rev-vdW-DF2 predicts that a neutral Ca vacancy (14-fold site) in Ca3Au4Sn [R-3m] (32-atom cell, from the pure elements) (remark: doubtful: it includes the strain energy of another functional's geometry) has a ΔE_f of 2.5 eV.
GGA-PBEsol predicts that a neutral missing Si atom (site 2 of 7) in GeSi5 [C222] (48-atom cell, Si-rich) (remark: doubtful: it relaxed to a cell whose proportions differ from the given one's by over 8%) has a ΔE_f of 3.2 eV.
MACE-MPA-0 (machine-learned potential) predicts that a neutral missing O atom (next to 2 Mg and 4 Zn) in Zn2Cd3Mg3O8 [Amm2] (32-atom cell, from the pure elements) has a ΔE_f of 4.9 eV.
PET-OMat-S (machine-learned potential) predicts that a neutral missing La atom (next to 6 Te) in La3Te2S [P-3m1] (24-atom cell, from the pure elements) has a ΔE_f of 1.4 eV.
PET-OMat-S (machine-learned potential) gives neutral antisite Cu on the Si sublattice (site 1 of 2) in Cu2Si [P-62m] (27-atom cell, Cu-rich) a ΔE_f of -0.4 eV.
r²SCAN gives a neutral Se vacancy in Y8As4PSe3 [R-3m] (32-atom cell, from the pure elements) a ΔE_f of 4.7 eV.
r²SCAN gives a neutral missing Te atom (next to 4 Zn) in Zn3HgSTe3 [Amm2] (32-atom cell, from the pure elements) a ΔE_f of 3.3 eV.
r²SCAN gives neutral N at an interstitial site in SnAg3 [P63/mmc] (24-atom cell, Sn-rich) a ΔE_f of 2.8 eV.
PET-OMat-S (machine-learned potential) predicts that a neutral missing Ir atom in Ga5IrZr [P4/mmm] (28-atom cell, from the pure elements) has a ΔE_f of 1.9 eV.
OFR2 gives neutral interstitial Cd in Pd3CdO4 [Pm-3n] (32-atom cell, from the pure elements) (remark: doubtful: it includes the strain energy of another functional's geometry) a ΔE_f of 4.4 eV.
r2SCAN+SOC gives neutral antisite Pt on the Pd sublattice in Pd2Pt5Sc [I4/mmm] (32-atom cell, from the pure elements) (remark: doubtful: it includes the strain energy of another functional's geometry) a ΔE_f of 0.0 eV.
HSE gives neutral antisite Ag on the Pd sublattice (next to 6 Ag and 6 Pd) in Ag4Pd5 [I4/mmm] (27-atom cell, Ag-rich) (remark: doubtful: it includes the strain energy of another functional's geometry) a ΔE_f of -0.2 eV.
HSE gives a neutral missing Zn atom in ZnCuPdLa [R3m] (32-atom cell, from the pure elements) (remark: doubtful: it includes the strain energy of another functional's geometry) a ΔE_f of 1.3 eV.
HSE gives neutral O at an interstitial site in ordered Sn0.5Ge0.25Si0.25 [Cm] (24-atom cell, from the pure elements) (remark: doubtful: it includes the strain energy of another functional's geometry) a ΔE_f of -2.0 eV.
r²SCAN predicts that a neutral missing S atom (next to 4 Sc) in CuSc4YS8 [R3m] (28-atom cell, from the pure elements) has a ΔE_f of 4.9 eV.
r2SCAN+SOC predicts that a neutral Si vacancy (site 2 of 7) in Sn4GeSi7 [Cm] (36-atom cell, from the pure elements) (remark: doubtful: it includes the strain energy of another functional's geometry) has a ΔE_f of 1.3 eV.